DFT results

rhombohedral Sn₂ZnCa₄ (space group R3̄m), (101̄1)-oriented surface, Ca-terminated, with Sn, Ca and Zn beneath by r2SCAN → surface energy 0.84 J/m2
orthorhombic Ir₃Mo₂B₅ (space group Imm2), (0 1 0)-oriented surface, terminated by a half layer of IrB, with Ir beneath by r2SCAN → surface energy 2.91 J/m2
trigonal ordered Ba₀.₅Sr₀.₅ZnSn (space group P3̄m1), (0001)-oriented surface, terminated by a half layer of Sr, with ZnSn beneath by r2SCAN → surface energy 0.82 J/m2
tetragonal TiZrAs (space group I4/mmm), (1 0 3)-oriented surface, terminated by a half layer of Ti, with As beneath by r2SCAN → surface energy 2.05 J/m2
PdAuSe4 (space group P2/m), (100) surface, ending in Se over Se and PdAu by r2SCAN → surface energy 0.30 J/m2
orthorhombic Nb₁₆Ba₃O₂₃ (space group Cmmm), (0 1 0)-oriented surface, BaO₅-terminated, with 2 Nb beneath by r2SCAN → surface energy 0.83 J/m2
orthorhombic Ga₃Co₂Ca (space group Cmcm), (0 0 1)-oriented surface, terminated by a half layer of Co, with CaGa₃ beneath by r2SCAN → surface energy 1.48 J/m2
C1b RhMnSb, (1 1 0)-oriented surface, RhMnSb-terminated, with RhMnSb beneath by r2SCAN → surface energy 1.22 J/m2
orthorhombic GaZr₆C₄ (space group Cmcm), (0 2 1)-oriented surface, terminated by a half layer of Zr, with ZrGa beneath by r2SCAN → surface energy 2.73 J/m2
Ca2MnIr3 (space group R-3m), (01-12) surface, ending in half a plane of MnIr over Ca by r2SCAN → surface energy 1.48 J/m2
Y2Pd5Si2 (space group P4/mmm), (001) surface, ending in half a plane of Y over Si by r2SCAN → surface energy 1.72 J/m2
ErMg2 (space group P63/mmc), (10-11) surface, ending in half a plane of Mg over 2 Mg by r2SCAN → surface energy 1.02 J/m2
triclinic Sn₂H₃CPO₃Cl₂ (space group P1̄), (0 1 1̄)-oriented surface, terminated by H (out of SnH), with HC (out of HCOCl), Sn, H, O, a half layer of P₂O₂, OCl (out of HCOCl), Cl, Sn (out of SnH) and SnH beneath by r2SCAN+rVV10 → surface energy 0.20 J/m2
hexagonal Ir (space group P6₃/mmc), (101̄0)-oriented surface, Ir-terminated, with 2 Ir beneath by r2SCAN → surface energy 2.61 J/m2
cubic WN₂ (space group Fd3̄m), (1 0 0)-oriented surface, terminated by a half layer of N, with W beneath by r2SCAN → surface energy 1.11 J/m2
orthorhombic PtHo₃ (space group Pnma), (0 0 1)-oriented surface, Pt-terminated, with Ho beneath by r2SCAN → surface energy 1.25 J/m2
orthorhombic YBO₂Te (space group Cmc2₁), (1 2 0)-oriented surface, terminated by Te (out of YTe), with O, B, Y (out of YTe) and O beneath by r2SCAN → surface energy 0.75 J/m2
berthierite (FeSb₂S₄) (space group Pnma), (0 0 1)-oriented surface, S-terminated, with S and Fe beneath by r2SCAN → surface energy 0.21 J/m2
rhombohedral ScYN₂ (space group R3̄m), (213̄4)-oriented surface, ScYN2-terminated, with ScYN2 beneath by r2SCAN → surface energy 1.77 J/m2
MgB2C2 (space group Pnnm), (011) surface, ending in C over B by r2SCAN → surface energy 2.26 J/m2
monoclinic PtNi (space group C2/m), (1 0 0)-oriented surface, Pt-terminated, with Ni beneath by r2SCAN → surface energy 1.79 J/m2
Co2Al2Si (space group P-3m1), (10-10) surface, ending in half a plane of Si over CoAl by r2SCAN → surface energy 2.17 J/m2
A15 V3Ir (space group Pm-3n), (111) surface, ending in half a plane of Ir over 3 V by r2SCAN → surface energy 3.43 J/m2
monoclinic Cr₂FeS₄ (space group C2/m), (2 0 1̄)-oriented surface, S-terminated, with Cr beneath by r2SCAN → surface energy 0.55 J/m2
rhombohedral MnCoLa₂O₆ (space group R3̄), (101̄1)-oriented surface, terminated by a half layer of Co, with O beneath by r2SCAN+U → surface energy 1.54 J/m2
rock-salt ScSe, (1 1 1)-oriented surface, terminated by a half layer of Se, with Sc beneath by r2SCAN → surface energy 1.02 J/m2
orthorhombic NiLa (space group Cmcm), (0 0 1)-oriented surface, NiLa-terminated, with NiLa beneath by r2SCAN → surface energy 1.02 J/m2
tetragonal Rh₂YGe₂ (space group I4/mmm), (1 0 3)-oriented surface, Rh-terminated, with Ge beneath by r2SCAN → surface energy 1.33 J/m2
rhombohedral ScYO₃ (space group R3̄), (0001)-oriented surface, Y-terminated, with 3 O beneath by r2SCAN → surface energy 1.60 J/m2
monoclinic Lu₆Ge₄O₁₇ (space group P2/c), (1 0 2̄)-oriented surface, O-terminated, with a half layer of O and Lu beneath by r2SCAN → surface energy 1.20 J/m2
rhombohedral Mo₆TbS₈ (space group R3̄), (101̄1)-oriented surface, terminated by a half layer of Tb, with S beneath by r2SCAN → surface energy 0.64 J/m2
monoclinic MnGeS₄ (space group C2/m), (1 0 0)-oriented surface, terminated by 2 S, with MnGe beneath by r2SCAN+rVV10 → surface energy 0.16 J/m2